DFT results

Calculations on a bilayer of GaSe-type GaInS2 (S-In-Ga-S from the bottom) on SnS2 sliding from AbC AbbA to AbC BccB stacking (site order bottom to top, uppercase = anion, coherently strained layers) with DFT-LDA (remark: not checked against measurements) yield an a-axis lattice constant of 3.640 angstrom, a Δ(V_vac,top − V_vac,bottom) of -3.2 mV, a switchable out-of-plane polarization P_2D (half the absolute change in dipole per area) of 0.014 pC/m, a sliding energy barrier per cell from AbC BccB stacking of 17.21 meV per unit cell, a sliding barrier per area (out of AbC BccB stacking) of 1.500 meV/Å² and an interlayer sliding barrier for sliding away from AbC AbbA stacking of 16.59 meV per unit cell. With GGA-PBEsol, we obtain for 2D α-In2Se3-like GaInSeTe2 with the bottom-to-top atomic sequence Te-Ga-Se-In-Te (optimized from a polar initial structure, lower metal tetrahedrally and upper metal octahedrally coordinated) (remark: not checked against measurements) an a-axis lattice constant of 4.147 angstrom, a vertical distance between the topmost and bottommost atoms of 6.70 angstrom, a vertical position of the middle anion relative to the mean of the two metal heights (positive up) of 0.363 angstrom, a P_2D (out of plane, positive upward) of -9.13 pC/m and a V(top vacuum) − V(bottom vacuum) of -1.031 V. Calculations on 4L GaSe (stacking sequence AbbA CaaC BccB CbbC, from the bottom) (stacking order: bottom → top, anions: uppercase) with DFT-LDA (remark: not checked against measurements) yield a fixed lattice constant (a = a_monolayer) of 3.706 angstrom, an electrostatic potential difference (vacuum above minus vacuum below) of 59.8 mV and a P_2D (out of plane, positive upward) of 0.529 pC/m. With optB86b-vdW, we obtain for a bilayer of GaSe-type In2SeTe (Se-In-In-Te from the bottom) sliding from AbbA BaaB to AbbA CbbC stacking (sites lettered from the bottom, anions in capitals) (remark: not checked against measurements) a fixed lattice constant (a = a_monolayer) of 4.169 angstrom, a Δ(V_vac,top − V_vac,bottom) of -17.9 mV and a switchable out-of-plane polarization P_2D (half the absolute change in dipole per area) of 0.079 pC/m.